{"formula": "RhH(PF3)4 + H → Rh(PF3)4 + H2 abstraction transition state in the gas phase", "case": "via the spin-doublet route", "xc": "ωB97X-D3(BJ)", "Rh-H distance (breaking bond) [Å]": 1.61, "order of the breaking rhodium-hydrogen bond from Mayer analysis": 0.70, "H–H bond-forming distance [Å]": 1.66, "Mayer bond order of the nascent H–H bond": 0.07}